DFT results

Formula; Functional; Result
AlH2F adsorbed on Al-terminated Ni2Al3(10-11); rev-vdW-DF2; "shortest Al_ads–Al_surf distance 2.53 angstrom; d_min(F–Al), adsorbate F to surface Al 1.87 angstrom; d_min(H–Al), adsorbate H to surface Al 1.74 angstrom; intra-adsorbate Al–F bond length 1.88 angstrom; longest Al-H bond length in the adsorbate 1.82 angstrom"
AlH(CH3)Cl on Al-terminated NiAl(100); rev-vdW-DF2; "shortest Al_ads–Al_surf distance 2.60 angstrom; d_min(Cl–Al), adsorbate Cl to surface Al 2.34 angstrom; d_min(H–Al), adsorbate H to surface Al 1.70 angstrom; intra-adsorbate Al–C bond length 1.96 angstrom; intra-adsorbate C–H bond length 1.10 angstrom; intra-adsorbate Al–Cl bond length 2.41 angstrom"